## amorphous Zr2Al2O7, reaction Zr-O + HBr → Zr-Br + H-O of one molecule with one Zr-O bond, at one 2.19 Å bond picked as typical, with the attacked Zr bonded to 7 O, and the leaving O to 1 Al and 3 Zr at angles of 101°, 105° and 114° to the bond
r2SCAN+rVV10 results
remark: a learned potential made the glass; other bonds change too; the attacked bond doesn't fully break
reaction-energy zero-point correction ΔZPE (free gas and pristine glass as reference): 0.17 eV

## reaction AlH2(EtCp)* → AlH(EtCp)* + H* on Al-terminated NiAl(100)
harmonic transition-state theory on RPBE//rev-vdW-DF2 results
reactive sticking coefficient at 300 °C (log10): 0.0

## amorphous indium gallium oxide with an atomic In:Ga ratio of 1:1, O atom (bonded to 1 In and 2 Ga; 3.42 Å from the defect) at an O vacancy (charge +2; the missing O was bonded to 1 In and 2 Ga; nearest metals Ga at 2.2 Å, Ga at 2.3 Å, In at 2.5 Å, Ga at 2.8 Å and Ga at 3.6 Å)
HSE06 on r2SCAN geometries results
remark: such values missed their lab check; a learned potential made the glass
nuclear quadrupole coupling constant C_Q of ¹⁷O: 6.07 MHz

## cubic OsAl in Pm-3m, free-standing (110) nanofilm (thickness 1.91 nm), number of atomic layers: 9, T: 300 K, transport axis: [1-10]
RPBE on rescaled r2SCAN geometries results
remark: not checked against measurements
width-normalised ballistic conductance for a chemical potential shift of -0.2 eV: 24.6 G₀/nm
width-normalised ballistic conductance for a chemical potential shift of -0.1 eV: 23.8 G₀/nm
width-normalised ballistic conductance for a chemical potential shift of +0.1 eV: 21.5 G₀/nm
width-normalised ballistic conductance for a chemical potential shift of +0.2 eV: 20.2 G₀/nm

## hydroxylated α-Al2O3(0001) with 15.3 bridging OH per nm², reaction O-H* + O-AlH2(NEtMe2)* → (O)2AlH(NEtMe2)* + H2 (later ligand exchange; following O-H* + AlH3(NEtMe2) → O-AlH2(NEtMe2)* + H2; the grafted Al is bonded to one O and one OH of the surface), calculated in a cell of 1.37 square nanometers
transition-state theory on HSE06-D3(BJ)//r2SCAN+rVV10 results
remark: r2SCAN+rVV10 missed its lab check on barriers
log₁₀(k/s⁻¹) for barrier crossing at 100 °C: 5.9
log₁₀(k/s⁻¹) for barrier crossing at 200 °C: 7.5
log₁₀(k/s⁻¹) for barrier crossing at 300 °C: 8.4
log₁₀(k/s⁻¹) for barrier crossing at 400 °C: 9.1

## amorphous Ga-Zn oxide (Ga:Zn = 1:1), Ga atom (neighbours O at 1.81, 1.82, 1.84 and 1.89 Å; nearest metal Zn at 3.03 Å), defect-free, quenched sample 8
LAK ΔSCF on r2SCAN geometries results
remark: not checked against measurements; a learned potential made the glass
Ga 2p core-level shift (CLS) from the mean Ga binding energy in the pristine film: 0.36 eV

## amorphous In-Zn oxide (In:Zn = 1:5), Zn atom (bonded to 4 O; 2.81 Å from the defect) at an O vacancy holding one H (charge +1; as H on metal; the missing O was bonded to 2 In and 2 Zn; nearest metals Zn at 2.0 Å, In at 2.2 Å, Zn at 2.3 Å, In at 2.4 Å and In at 2.8 Å)
r²SCAN results
remark: such values missed their lab check; a learned potential made the glass
⁶⁷Zn quadrupole coupling C_Q (eQV_zz/h): -19.1 MHz
quadrupolar asymmetry: 0.31

## amorphous In-Ga-Zn-O (In:Ga:Zn = 5:1:3), O atom (neighbours Zn at 2.01 Å (which has 5 O), In at 2.10 Å (6 O), In at 2.10 Å (5 O), In at 2.27 Å (6 O)), defect-free, melt-quenched sample 6
LAK ΔSCF on r2SCAN geometries results
remark: not checked against measurements; a learned potential made the glass
O 1s core-level shift (CLS) from the mean O binding energy in the pristine film: -0.42 eV

## 4H-SiC in P63mc, Al on Si's site next to B on C's site, 4H polytype, charge -1, spin 1/2, on the hexagonal site of Si and the quasi-cubic site of C, about Cs symmetry, nucleus: C with 4 Si at 1.87 to 1.91 Å, 2.98 Å from the atom with the most spin, mean of 2 alike
r2SCAN on HSE06 geometries results
remark: in a test radical the isotropic part was over 25% off the all-electron value
carbon-13 contact hyperfine coupling: 20.6 MHz
¹³C anisotropic hyperfine parameter b (A∥ = a + 2b): 5.84 MHz

## wurtzite aluminium nitride in P63mc, Mn_Al center, charge +2, spin 1, about C3v symmetry, nucleus: Al with 4 N at 1.86 to 2.00 Å, 3.1 Å from the atom with the most spin, mean of 3 alike
r2SCAN on HSE06 geometries results
²⁷Al quadrupolar coupling constant: 10.7 MHz
net unpaired spin inside the atomic Voronoi polyhedron: 0.007 electrons

## adlayer of TiCp on Si/Ti-terminated C54-TiSi2(131) (axes a < b < c), 1.84 nm² of surface per periodic cell
rev-vdW-DF2 results
electron work function at a surface coverage of 0.5 nm⁻²: 4.14 eV
Bader net charge per adsorbed species (mean) at 0.5/nm²: 0.60 e
electron work function at a surface coverage of 1.1 nm⁻²: 3.94 eV
Bader net charge per adsorbed species (mean) at 1.1/nm²: 0.55 e
electron work function at a surface coverage of 1.6 nm⁻²: 3.79 eV
Bader net charge per adsorbed species (mean) at 1.6/nm²: 0.51 e

## α-quartz GeO2 in P3121, F on O's site next to a vacancy of Ge, charge -3, atom: Ge with 1 F at 1.72 Å and 3 O at 1.74 to 1.75 Å, 1.7 Å from the defect
HSE06 ΔSCF on r2SCAN geometries results
remark: such values missed their lab check; an unsure alignment
ΔBE(Ge 2p) vs. defect-free bulk: -0.85 eV